First-principles data

LAK on r2SCAN geometries gives Ga-doped Si₃Ge (P-4m2, 0.521% of Si sites substituted, 1.9×10²⁰ cm⁻³) (ordered alloy, periodic array of neutral dopants, site beside 2 Si and 2 Ge, at the undoped r2SCAN lattice, site symmetry mm2, no spin-orbit coupling) (remark: the same calculation in HSE06 missed its lab check; another form is close in energy, and other methods may prefer it) a Drude effective mass for an equal density of holes in the rigid bands of the undoped host of 0.328 m_e and an unscreened plasmon energy of the undoped host at matched hole density in the rigid-band approximation (RBA) of 0.890 eV.
r2SCAN gives a Zn atom (bonded to 4 O; 3.60 Å from the defect) at an O vacancy (charge 0; the missing O was bonded to 4 Zn; nearest metals Zn at 1.2 Å, Zn at 1.5 Å, Zn at 2.6 Å, Zn at 3.0 Å and Zn at 3.0 Å) in amorphous ternary oxide containing indium and zinc in a mole ratio of 1 to 3 (remark: not checked against measurements; a learned potential made the glass; it may ionize in a larger cell; includes a lasting rearrangement of the glass; with the core hole its sign may differ) an initial-state Zn 1s core-level shift (CLS) from the mean Zn binding energy in the defect-free film of -0.09 eV and an initial-state Zn 1s core-level shift (CLS) from the same atom's binding energy in the pristine structure of 0.11 eV.